[HSE06 on r²SCAN+rVV10 geometries] Y- and Ta-codoped o-HfO2 (Pca2₁), Y at 6.25% and Ta at 6.25% of the cation sublattice, ε = -2% (biaxial), (001) film, Hf28Y2Ta2O64 SQS supercell, uniform P reversal along the tetragonal-mediated path: theoretical energy gap (at the transition state) = 5.50 eV
[GGA-PBEsol] polar orthorhombic (Pca21) Hf0.75Zr0.25O2 with Ba on 6.25% of the cation sites and compensating vacancies on 3.12% of the O sites, zero external stress, random alloy modelled by one Hf23Zr7Ba2O62 SQS (remark: not checked against measurements): theoretical energy gap (counting any defect levels) = 3.70 eV